DFT results

crystal & symmetry & functional & remark & top zone-centre optical mode [cm-1] \\
\hline
PbCl2 & No. 11 & AM05 & without LO-TO splitting & 190 \\